Calculated properties

| Formula | Symmetry | System | Theory | Calculated band gap [eV] |
|---|---|---|---|---|
| Ca$_2$SrAs$_2$ | P-3m1 | ε$_{biax}$ = -1.2% in the (0001) plane | PBEsol+D3(BJ) | 1.56 |
| GeSi$_2$ | P-3m1 | - | AK13 | 1.46 |
| VTiN | P4/nmm | - | SCAN | 0.00 |
| Al$_3$P$_2$As | Imm2 | ε$_{biax}$ = +0.5% in the (100) plane | mBEEF | 2.00 |